Simulation summary

NbN [Cmcm], on the lattice of MoN
functional: r2SCAN meta-GGA
calculated energy gap: 0.00 eV
experiment: unstrained NbN (δ, cubic, Fm-3m): band gap 0 eV (a metal, no gap)

Sb2Ga2SSe5 [P-3m1]
functional: HSE12s
calculated energy gap: 0.00 eV